| crystal | theory | result |
|---|---|---|
| gas-phase ligand transfer Mo(N(CH3)2)4 + SiH2I2 -> Mo(N(CH3)2)3I + SiH2IN(CH3)2 | ωB97X-D3(BJ) | Mo-N distance (reacting bond in the first reactant) 1.93 Å; Mo-N Mayer bond order (reacting bond in the first reactant) 0.96; Hirshfeld charge on the Mo in the first reactant 0.64 e; Si-I distance (reacting bond in the second reactant) 2.41 Å; Si-I Mayer bond order (reacting bond in the second reactant) 1.18; Hirshfeld charge on the Si in the second reactant 0.24 e |
| the gas-phase protolysis MoO2I2 + (CH3)3CNH2 → MoO2((CH3)3CNH)I + HI | ωB97X-D3(BJ) | Mo-N distance (new bond in the first product) 1.90 Å; Mo-N Mayer bond order (new bond in the first product) 1.09; Hirshfeld charge on the Mo in the first product 0.82 e; H-I distance (new bond in the second product) 1.61 Å; H-I Mayer bond order (new bond in the second product) 0.99 |